With r²SCAN, we obtain for Ge$_3$Sn$_8$C (#156) (+1.5% biaxial strain in the (0001) plane) an ε$_⊥$ (normal to the (0001) plane) of -0.721 %.

Calculations on C$_{12}$Cl$_8$N$_4$S$_2$ (#12) with SOGGA (remark: doubtful: it includes the strain energy of another functional's geometry) yield an E$_f$ of 0.24 eV/atom.

With HSE06, we obtain for ZnGeTe (#156) (on the lattice of HgGeTe) a calculated band gap E$_g$ of 0.00 eV.

With r²SCAN, we obtain for Cs4BiAsO5 (Cm) a median photon energy of the optical transitions of 8.320 eV.

Calculations on Cu$_3$AgAl$_4$O$_8$ (#166) with SevenNet-0 (machine-learned potential) yield an elastic stiffness coefficient c$_{44}$ of 27.94 GPa, a Voigt-Reuss-Hill Poisson ratio ν$_{VRH}$ of 0.324, a speed of sound (longitudinal, polycrystalline) of 6.874 km s⁻¹, a v$_t$ (polycrystal) of 3.507 km s⁻¹ and a Debye temperature from elastic wave velocities of 534.0 K.

With N12, we obtain for Pb$_2$BeSnTe$_4$ (#10) an electronic DOS in a window of about ±0.2 eV centered on the Fermi energy of 0.089 states/eV per atom.

Calculations on Ag$_2$Zn$_5$Al (#139) (started as I4/mmm) with r²SCAN-L (remark: doubtful: it includes the strain energy of another functional's geometry) yield an E$_f$ of 0.05 eV/atom.

Calculations on LiMg2AlSe4 (I-4) with SevenNet-l3i5 (machine-learned potential) yield a G$_{VRH}$ of 15.53 GPa, a VRH-averaged elastic modulus E of 41.08 GPa, an elastic stiffness coefficient c$_{11}$ of 51.04 GPa, an elastic stiffness coefficient c$_{12}$ of 33.67 GPa, an elastic stiffness coefficient c$_{13}$ of 31.49 GPa and an elastic stiffness coefficient c$_{33}$ of 51.98 GPa.

Calculations on Sr$_2$CaB$_2$Se$_6$ (#12) (on the lattice of Ba2CaB2Se6) with HSE06 yield an average nearest-neighbor distance of 2.276 Å and an average distance from the Sr site to its 9 nearest neighbors of 3.482 Å.

Calculations on NaHoO2 (R-3m) with HSE06 yield a calculated band gap E$_g$ of 5.40 eV.

Calculations on Sr$_2$AsF (#166) with HSE06 yield an E$_f$ of -2.10 eV/atom.

Calculations on VAlO$_3$ (#194) (spins up-up-down-down) with LDA yield a magnetization M of 0.00 μ_B/atom.

With r²SCAN+D3(BJ), we obtain for HfZr$_2$STe$_5$ (#8) (+1% biaxial strain in the (001) plane, other dimensions held) an average nearest-neighbor distance of 2.773 Å, a minimum distance from Te to its nearest neighbors of 2.871 Å and a longest Te–neighbour distance in the first coordination sphere of 2.931 Å.

With PBEsol, we obtain for ordered Zr$_{0.5}$Hf$_{0.5}$O$_2$ (#166) a calculated E$_g$^dir of 3.645 eV.

With PBEsol, we obtain for Ca4GeTeSe4 (I4/m) a calculated band gap E$_g$ of 1.29 eV.

With PBEsol, we obtain for Sc$_2$SiSe (#63) an electronic DOS in a window of about ±0.2 eV centered on the Fermi energy of 0.475 states/eV per atom.

Calculations on SO$_2$ (#136) with r²SCAN+rVV10 yield an electronic DOS in a window of about ±0.2 eV centered on the Fermi energy of 0.102 states/eV per atom and a total energy with respect to the Aea2 structure of 1155 meV atom⁻¹.

With SevenNet-l3i5 (machine-learned potential), we obtain for YLuAg$_4$O$_8$ (#82) an E$_f$ of -1.33 eV/atom.

Calculations on FePt2Ni (P4/mmm) (+1.5% biaxial strain in the (001) plane) with PBEsol yield a magnetization M of 1.18 μ_B/atom.

Calculations on Sr$_2$ZrSnO$_6$ (#225) with PBEsol (remark: doubtful) yield a hole effective mass (harmonic mean over directions) of 1.194 mₑ.

With PET-OMat-S (machine-learned potential), we obtain for K$_2$GeClBr$_5$ (#107) a lowest zone-center optical phonon frequency (negative if imaginary) of -32.08 cm-1.

Calculations on Sc$_2$InS (#166) with HSE06 yield an elastic stiffness coefficient c$_{13}$ of 62.83 GPa, an elastic stiffness coefficient c$_{33}$ of 143.2 GPa, an elastic stiffness coefficient c$_{44}$ of 61.21 GPa, a Voigt-Reuss-Hill Poisson ratio ν$_{VRH}$ of 0.251, a speed of sound (longitudinal, polycrystalline) of 5.584 km s⁻¹ and a v$_t$ (polycrystal) of 3.221 km s⁻¹.

With SCAN, we obtain for ZrMnGe (#139) (+0.75% uniaxial strain along [001]) an electronic DOS in a window of about ±0.2 eV centered on the Fermi energy of 0.729 states/eV per atom, a spin polarization near the Fermi level of -31.53 % and a maximum local spin moment of 2.684 μB.

Calculations on TaPd$_8$ (#139) with EAM (force field) (remark: without LO-TO splitting) yield a top zone-centre optical mode of 182 cm-1.